Simulation summary

With r2SCAN, we obtain for Pd5Mg6As (space group Immm, no. 71) a resistivity times mean free path along worst axis of 18.4 ×10⁻¹⁶ Ω m².

Calculations on Fe9Ta2La (space group R-3m, no. 166) with r2SCAN yield an elastic constant (C11) of 258 GPa, an elastic constant (C12) of 100 GPa, an elastic constant (C13) of 86.8 GPa, an elastic constant (C33) of 273 GPa, an elastic constant (C44) of 80.6 GPa and an elastic constant (C14) of 9.8 GPa.

Calculations on NbTl2LiS4 (space group Fddd, no. 70) with r2SCAN+rVV10 shifted to the HSE06 gap yield a refractive index at long wavelengths of 2.49, an electronic permittivity of 6.19, a refractive index at 589 nm of 2.68, a birefringence at long wavelengths of 0.103, a birefringence at 589 nm of 0.135 and a Abbe number of 9.4.

With r2SCAN, we obtain for CuZnAl2 (space group R-3m) a mean Bader charge (Cu) of -1.34 e, a mean Bader charge (Zn) of -0.63 e and a mean Bader charge (Al) of 0.99 e.